First-principles data

According to rev-vdW-DF2 on r2SCAN+rVV10 geometries, one Xe atom in hydrogenated amorphous silicon (a-Si:H) containing 10% hydrogen (H$_{12}$Si$_{108}$ supercell) (remark: not checked against measurements; a learned potential made the glass; in some cells what the saddle joins is unconfirmed, or the barrier is only a lower bound for its path, or another electronic state may be lower, or a lower path may be missing, or one of the path's saddles is unconfirmed, so the barrier may be too low) has a barrier to permeation (highest point of the easiest path through the glass, relative to the free gas, median over 5 cells) of 5.71 eV and a barrier to diffusion (highest point of the easiest path through the glass, relative to the lowest site, median over 5 cells) of 5.55 eV.
At the rev-vdW-DF2 on r2SCAN+rVV10 geometries level, one Ne atom in amorphous Al2SiO5 (at one cell's bottleneck, in a ring of 4 Al, 2 Si and 6 O atoms, centred 1.43 Å from the nearest atom of the undisturbed glass, closest contact Ne to O 2.23 Å) (remark: not checked against measurements; a learned potential made the glass) shows a barrier to permeation (highest point of the easiest path through the glass, relative to the free gas) of 2.12 eV.
At the PBE0-D3(BJ) on r2SCAN+rVV10 geometries level, one H2 molecule in LaAlO$_{3}$ in the amorphous state (at one cell's bottleneck, in a ring of 2 Al, 2 La and 4 O atoms, centred 1.79 Å from the nearest atom of the undisturbed glass, closest contact H to O 1.81 Å) (remark: not checked against measurements; a learned potential made the glass; for the intact gas, which may also react with the glass) shows a barrier to permeation (highest point of the easiest path through the glass, relative to the free gas) of 1.11 eV and a barrier to diffusion (highest point of the easiest path through the glass, relative to the lowest site) of 1.23 eV.
According to PBE0-D3(BJ) on r2SCAN+rVV10 geometries, one HCl molecule in GeSe$_{2}$ in the amorphous state (closest guest–host pair H···Se at 2.02 Å, in one cell's bottleneck centred 1.99 Å from the nearest atom of the glass without the guest) (remark: not checked against measurements; a learned potential made the glass; a lower path may be missing) has a barrier to permeation (highest point of the easiest path through the glass, relative to the free gas) of 0.50 eV and a barrier to diffusion (highest point of the easiest path through the glass, relative to the lowest site) of 0.88 eV.
According to PBE0-D3(BJ) on r2SCAN+rVV10 geometries, one H2 molecule in amorphous Na2Si2O5 (at one cell's bottleneck, in a ring of 3 Na, 3 Si and 6 O atoms, centred 0.63 Å from the nearest atom of the undisturbed glass, closest contact H to O 1.94 Å) (remark: not checked against measurements; a learned potential made the glass; bonds of the glass change; the top is approximate, as no saddle converged) has a barrier to permeation (highest point of the easiest path through the glass, relative to the free gas) of 0.77 eV and a barrier to diffusion (highest point of the easiest path through the glass, relative to the lowest site) of 0.96 eV.
At the r2SCAN on r2SCAN+rVV10 geometries level, one Ar atom in amorphous WO3 (at one cell's bottleneck, centred 3.4 Å from the nearest atom of the undisturbed glass, closest contact Ar to O 3.40 Å) (remark: not checked against measurements; a learned potential made the glass; its cells are open ones, with large voids; one of the path's saddles is unconfirmed, so the barrier may be too low) shows a barrier to permeation (highest point of the easiest path through the glass, relative to the free gas) of -0.03 eV.
According to r2SCAN+rVV10, one Ne atom in Y$_{2}$Si$_{2}$O$_{7}$ in the amorphous state (at one cell's bottleneck, in a ring of 2 Y, 3 Si and 5 O atoms, centred 1.22 Å from the nearest atom of the undisturbed glass, closest contact Ne to O 2.34 Å) (remark: not checked against measurements; a learned potential made the glass; bonds of the glass change) has a barrier to permeation (highest point of the easiest path through the glass, relative to the free gas) of 2.04 eV, a barrier to diffusion (highest point of the easiest path through the glass, relative to the lowest site) of 2.03 eV and a zero-point correction to the barrier to permeation of 0.04 eV.